monoclinic Zr2TiN2 in C2/m, No. 12, neutral point defect Ti_Zr (4-fold site), 30-atom cell / DFT-PBEsol / D(E) averaged from about 0.4 eV below to about 0.4 eV above EF: 0.469 states/eV per atom
MgZn7Se2Te6 in P1, neutral Te interstitial, 32-atom cell / hybrid DFT (HSE06) / maximum atomic displacement in the host lattice: 1.421 angstrom
tetragonal tin(II) selenide (SnSe) in I4/mmm, No. 139 / DFT (r2SCAN) / lattice parameter a: 4.270 angstrom / c-axis length: 13.04 angstrom
rhombohedral Ge5Si in R32, No. 155, neutral point defect Li_i, 48-atom cell / revTPSS / calculated occupied-unoccupied gap: 0.000 eV
hexagonal Nb3MnS6 in P6_322, No. 182, point defect Cd_Mn, 1 in 4 / DFT-PBEsol / energy of substitution: 0.45 eV
orthorhombic PtNiCu3(110) surface in Imm2, No. 44, 8.4 Å film / DFT-PBEsol / D(E) averaged from about 0.2 eV below to about 0.2 eV above EF: 0.771 states/eV per atom
NbMo2S2Se4 in Cm, sheet, 2 layers / r2SCAN+D3(BJ) / D(E) averaged from about 0.2 eV below to about 0.2 eV above EF: 0.422 states/eV per atom
orthorhombic MgZn2S2Te(100) surface in Imm2, No. 44, 4.0 Å film / hybrid DFT (HSE06) / ionization energy: 5.87 eV